[r2SCAN+D3(BJ)] orthorhombic Ag2GeS2Se(100) (space group Cmc2_1), 17.7 Å film: surface energy σ = 0.34 J/m²
[PBEsol] TiNbO4 (space group I41md), (110) surface, 4.7 Å film: surface energy σ = 1.03 J/m²
[PET-OMat-S (machine-learned potential)] monoclinic Br4Cl2ReTl2(110) (space group C2/m), 5.7 Å film (remark: not the ground state): surface energy σ = 0.02 J/m²
[MS-B86bl] InAu2Sb (space group P4/mmm), (110) surface, 11.2 Å film (remark: doubtful: it includes the strain energy of another functional's geometry): surface energy σ = 0.38 J/m²